Crystal	Case	Theory	Remark	Result
wurtzite Al$_{0.67}$Sc$_{0.33}$N alloyed with Gd at 8.33% of the cation sites	cell relaxed to zero stress, single Al$_{28}$Sc$_{16}$Gd$_{4}$N$_{48}$ SQS, lowest-energy polarization inversion path found with no imposed uniformity, 48 f.u.	HSE06 on r²SCAN+rVV10 geometries	4f levels left out	computed E$_{g}$ (at the transition state) 3.5 eV
a (111) superlattice of rock-salt SrO and BaO	2 and 1 cation planes in turn, stress-free, space group P-3m1	DD-PBE0 on r²SCAN+rVV10 geometries	not checked against measurements	computed E$_{g}$ 4.9 eV
an SnS-type monolayer of GeSe	at +4% biaxial strain, relaxed from a polar start	HSE06 on r²SCAN+rVV10 geometries	not checked against measurements	computed E$_{g}$ 2.2 eV
orthorhombic Pca21 HfO$_{2}$ in which La atoms clustered next to one another take 12.5% of the metal sites and 3.12% of the O atoms are removed to balance the charge	Hf$_{28}$La$_{4}$O$_{62}$ periodic cell, no epitaxial constraint, relaxed lattice	HSE06	not checked against measurements; the polar phase is strongly distorted	computed E$_{g}$ (counting any defect levels) 5.8 eV
Zn-doped m-ZrO$_{2}$ (P21/c), 3.12 cat% Zn, with 1.56% compensating O vacancies	on a (001) polar-phase template at -2% epitaxial strain, in its own energetically favored orientation, one Zr$_{31}$ZnO$_{63}$ quasirandom configuration	HSE06 on r²SCAN+rVV10 geometries	not checked against measurements	computed E$_{g}$ (counting any defect levels) 5.3 eV
non-polar orthorhombic (Pbcn) Hf0.75Zr0.25O2 with uncompensated vacancies on 3.12% of the O sites	stress-free, one quasi-random Hf24Zr8O62 cell	r²SCAN	not checked against measurements	computed E$_{g}$ (counting any defect levels) 1.2 eV
wurtzite-phase Zn0.67Mg0.33O with an uncompensated oxygen vacancy concentration of 6.25% of O sites	fully relaxed, one Zn32Mg16O45 SQS, uniform switching through the layered hexagonal (P6_3/mmc) structure	HSE06 on r²SCAN+rVV10 geometries	-	computed E$_{g}$ (at the transition state) 2.9 eV
GaN in the NaCl (B1) structure containing 4.17% scandium on the metal sites	stress-free, Ga$_{46}$Sc$_{2}$N$_{48}$ SQS supercell, one configuration	HSE06 on r²SCAN+rVV10 geometries	this method missed its lab check	computed E$_{g}$ (counting any defect levels) 1.9 eV
polar orthorhombic (Pca21) ZrO2 with La on 3.12% of the cation sites and Nb on 3.12% of the cation sites	stress-free, one quasi-random Zr30LaNbO64 cell, lowest unconstrained path found for polarization reversal in 32 formula units	HSE06 on r²SCAN+rVV10 geometries	-	computed E$_{g}$ (at the transition state) 5.0 eV
rs-GaN doped with 8.33 cation% Zn and 8.33 anion% O	stress-free, Ga$_{44}$Zn$_{4}$N$_{44}$O$_{4}$ SQS supercell, one configuration	HSE06 on r²SCAN+rVV10 geometries	this method missed its lab check	computed E$_{g}$ (counting any defect levels) 2.0 eV
t-ZrO$_{2}$:Cr (P42/nmc) with 12.5% Cr on the cation sublattice and 3.12% charge-compensating V_O on the O sublattice	stress-free, Zr$_{28}$Cr$_{4}$O$_{62}$ SQS supercell, one configuration	HSE06 on r²SCAN+rVV10 geometries	not checked against measurements; the tetragonal cell is distorted, and is tetragonal only on average	computed E$_{g}$ (counting any defect levels) 3.3 eV
HfO$_{2}$, tetragonal, S.G. P42/nmc, cation sites 6.25% La and 6.25% Nb	stress-free, Hf$_{28}$La$_{2}$Nb$_{2}$O$_{64}$ SQS supercell, one configuration	GGA-PBEsol	not checked against measurements; the tetragonal cell is distorted, and is tetragonal only on average	computed E$_{g}$ (counting any defect levels) 3.3 eV
layered hexagonal GaN doped with 25 cat% Sc, held flat	+1% biaxial strain relative to the wurtzite phase's (0001) plane, one Ga$_{36}$Sc$_{12}$N$_{48}$ SQS cell	HSE06 on r²SCAN+rVV10 geometries	this method missed its lab check	computed E$_{g}$ (counting any defect levels) 3.1 eV
Hf$_{0.5}$Zr$_{0.5}$O$_{2}$ in the tetragonal P42/nmc phase with 3.12% carbon substitution on the cation sublattice	stress-free, Zr$_{16}$Hf$_{15}$CO$_{64}$ SQS supercell, one configuration	r²SCAN+rVV10	not checked against measurements; the tetragonal cell is distorted, and is tetragonal only on average	computed E$_{g}$ (counting any defect levels) 4.6 eV
Hf$_{0.5}$Zr$_{0.5}$O$_{2}$ + 3.12 at.% Mg (cation basis), orthorhombic Pbca, antipolar, with 1.56% of O sites empty to balance the dopant charge	on a (111) polar-phase template at +3% epitaxial strain, in its own energetically favored orientation, one Zr$_{16}$Hf$_{15}$MgO$_{63}$ quasirandom configuration	HSE06 on r²SCAN+rVV10 geometries	not checked against measurements	computed E$_{g}$ (counting any defect levels) 5.3 eV
Ca-V co-doped wurtzite AlN with 8.33% Ca and 4.17% V on the cation sites	stress-free, Al$_{42}$Ca$_{4}$V$_{2}$N$_{48}$ SQS supercell, one configuration	HSE06	this method missed its lab check	computed E$_{g}$ (counting any defect levels) 2.6 eV